Compound, Symmetry, Case, Functional, Remark, Result, experimental value
PbTiO4, P2/c, (110) surface, r²SCAN, -, surface energy per unit area 0.99 J m-2, -
V16AsSe15, #8, -, r²SCAN, -, cell volume per atom 18.3 A^3/atom, -
TiMnGa2, #123, -, r²SCAN, -, B_0 105 GPa, -
LiNi6Si4, #187, -, r²SCAN, -, magnetic moment 0.00 μ_B/atom, -
HfTaRe(0 0 1) slab, #129, -, r²SCAN, -, surface energy per unit area 1.54 J m-2, -
HgZn3S4, Pmn21, -, "derived from HSE06, and from the study of doping limits (r²SCAN+rVV10, against HSE06's band edges)", -, energy difference between the n-type and p-type doping limits 2.38 eV, -
Nb2OsB2, P4/mnc, (101) surface, r²SCAN, "on (101), with the saddle 0.64 eV below the gas", DFT-r2SCAN reaction barrier for H2O dissociation starting from the free molecule and clean surface 0.00 eV, -
PbPa15N16, #229, spin polarisation off, r²SCAN, -, density ρ 13.23 g/cm3; atomization energy per atom 7.04 eV atom⁻¹; DOS(E_F) 0.561 per eV per atom, -
V4SiC2, #194, -, r²SCAN, -, cell volume per atom 11.0 A^3/atom, -
Zr2Ti2N3, #12, -, r²SCAN, -, elastic shear modulus 128 GPa; Young modulus 321 GPa, -
Ba3Pb2MgO8(0 1 1) slab, #6, -, r²SCAN, -, surface energy per unit area 0.57 J m-2, -
silver tantalate(10-11) slab, #167, -, r²SCAN, may be polar, surface energy per unit area 1.36 J m-2, -
MgHgTe2, #160, -, "the study of doping limits (r²SCAN+rVV10, against HSE06's band edges)", -, depth of the n-type pinning level below the bottom of the conduction band -0.29 eV; p-type Fermi-level pinning energy above the valence-band maximum 0.04 eV, -
aluminum telluride, #9, -, r²SCAN+rVV10, another defect is cheaper, minimum site-exchange energy of two unlike atoms 4.21 eV, -
BaAgTl3, #107, -, r²SCAN, -, heat of formation -0.30 eV atom⁻¹, -
AgMgGaSe3, #122, -, r²SCAN+rVV10, -, density ρ 4.87 g/cm3; decomposition energy ΔE_d (compound minus competing phases) 19 meV/atom; atomization energy per atom 3.50 eV atom⁻¹, -
Ag2CdGeTeS3(0 1 0) slab, #8, -, RPBE, relaxed again to a volume 10% larger than its try's, ΔE_H (RPBE) 0.45 eV, -
K2NaBP2, #12, -, r²SCAN, -, B_0 22 GPa, -
calcite-type iron borate, #167, -, r²SCAN, -, elastic shear modulus 102 GPa; Young modulus 260 GPa, "shear modulus = 115.1 GPa (trigonal, 298 K, Hill average of single-crystal stiffnesses, Brillouin scattering)"
Bi2GaSe4, #166, -, r²SCAN+rVV10, -, elastic shear modulus 17 GPa; Young modulus 43 GPa, -
Cu2MgSiTeSe3, #8, -, HSE06, -, cell volume per atom 23.6 A^3/atom, -
Ti3ZnN(1 3 0) slab, #63, -, r²SCAN, -, "r2SCAN E_ads(H2O, molecular) -0.98 eV", -
Ag3NSeO3, #161, -, HSE06, -, calculated energy gap 2.04 eV, -
Ag3BiTe4, P-1, (001) surface, r²SCAN+rVV10, -, E_vac − E_F 5.33 eV, -